Computed values

We ran DFT-r2SCAN on a ruthenium monoboride(10-10) slab [P6_3/mmc] (7.4-Å-thick slab) and found that its E_vac − E_F is 5.04 eV.

We ran r2SCAN+D3(BJ) on a neutral Hf-on-Ti antisite in a sheet of HfTi2Te6 (36-atom cell) and found that its E_vac − E_F is 4.96 eV.

When an As2GaIn2Sb(10-10) slab [P-3m1] (10.2-Å-thick slab) is calculated with DFT-r2SCAN, the E_vac − E_F is 4.10 eV.

We ran DFT-PBEsol on the (100) surface of BaNi2SnSb [P4/nmm] (9.0 Å film) and found that its E_vac − E_F is 3.75 eV.

We ran r2SCAN+SOC on a HfSiTa(100) slab [P4/nmm] (5.7-Å-thick slab) and found that its E_vac − E_F is 4.19 eV.

When a GaLa2Te(11-20) slab [R-3m] (6.5-Å-thick slab) is calculated with r2SCAN+SOC, the E_vac − E_F is 2.72 eV.

When a TaTi2(10-11) slab [P6/mmm] (11.3-Å-thick slab) is calculated with r2SCAN+SOC (remark: doubtful: a label or description may not fit the structure that was computed), the E_vac − E_F is 4.46 eV.

We ran DFT-r2SCAN on an Al3Ga2RuSc3(10-10) slab [P-62m] (22.9-Å-thick slab) and found that its E_vac − E_F is 3.64 eV.

We ran DFT (LDA) on a film, in (0001) orientation, of Au2Pt3 (thickness ≈ 12 Å, indexed as {111} in the underlying cubic cell) and found that its E_vac − E_F is 6.28 eV.

We ran vdW-DF3-opt2 on the (101) surface of ScZr4In5 [P4/mmm] (9.3 Å film) and found that its E_vac − E_F is 3.95 eV.

We ran DFT-HSE06 on the (10-10) surface of Ru2CoAl3 [P-3m1] (10.8 Å film) and found that its E_vac − E_F is 4.52 eV.

When a CrRh2(001) slab [I4_1/amd] (11.3-Å-thick slab) is calculated with DFT-r2SCAN (remark: doubtful), the E_vac − E_F is 4.75 eV.

When the (100) surface of OsTe2 [Pnnm] (21.1 Å film) is calculated with DFT (LDA), the E_vac − E_F is 4.62 eV.

We ran AM05 on a 2D sheet of Se2Te2TiZr and found that its E_vac − E_F is 5.07 eV.

When the (001) surface of LaAuZn2 [Cmcm] (10.1 Å film) is calculated with BEEF-vdW, the E_vac − E_F is 4.05 eV.

When the (010) surface of MgTi4N5 [Immm] (4.2 Å film) is calculated with DFT-PBEsol, the E_vac − E_F is 2.77 eV.

When a Li2N5Ta3(110) slab [C2/m] (7.7-Å-thick slab) is calculated with DFT-PBEsol, the E_vac − E_F is 3.05 eV.

When the (110) surface of FeNiCu2 [P4mm] (3.5 Å film) is calculated with DFT-PBEsol, the E_vac − E_F is 4.79 eV.

We ran N12 on a Sc2Y3(001) slab [C2/c] (8.3-Å-thick slab) and found that its E_vac − E_F is 2.91 eV.

We ran DFT-HSE06 on the (101) surface of Zr2Ni2Sb [P4/mbm] (9.6 Å film) and found that its E_vac − E_F is 3.42 eV.

We ran DFT-r2SCAN on a CaRuY2(110) slab [P4/mmm] (4.8-Å-thick slab) and found that its E_vac − E_F is 3.10 eV.

We ran DFT-HSE06 on a Co4IrPt(10-10) slab [P-3m1] (9.0-Å-thick slab) and found that its E_vac − E_F is 4.59 eV.

We ran HISS+SOC on a MoNbW(001) slab [C2/m] (9.0-Å-thick slab) and found that its E_vac − E_F is 2.99 eV.

We ran DFT-HSE06 on a B2GdRu2(010) slab [Fddd] (4.4-Å-thick slab) and found that its E_vac − E_F is 3.98 eV.

When a BPd2(110) slab [Pnnm] (10.4-Å-thick slab) is calculated with r2SCAN+SOC, the E_vac − E_F is 4.37 eV.

When a RuSi2Ta2(001) slab [C2/m] (7.9-Å-thick slab) is calculated with DFT-r2SCAN, the E_vac − E_F is 4.21 eV.

When a Cr2Ga4Sc(101) slab [I4/mmm] (3.9-Å-thick slab) is calculated with PBEsol+SOC, the E_vac − E_F is 4.59 eV.

We ran r2SCAN+D3(BJ)-ATM on a neutral tin-on-antimony antisite (Sn_Sb) in a sheet of BiSbSnTe4 (supercell size: 28 atoms) (remark: doubtful) and found that its E_vac − E_F is 5.04 eV.

When a CoCuPt2(100) slab [I4/mmm] (3.8-Å-thick slab) is calculated with DFT-r2SCAN, the E_vac − E_F is 5.21 eV.

Experimentally, USi2 (phase not stated) has a work function of 3 eV (thermionic emission). We ran DFT-HSE06 on a uranium disilicide(100) slab [I4_1/amd] (3.8-Å-thick slab) and found that its E_vac − E_F is 3.23 eV.

We ran DFT-r2SCAN on a (11-20) film of YNi2Ga (about 12 Å thick (on the ordered crystal's own axes)) and found that its E_vac − E_F is 4.15 eV.

When a CuPd4Sn(010) slab [C2/m] (17.2-Å-thick slab) is calculated with DFT-r2SCAN, the E_vac − E_F is 4.44 eV.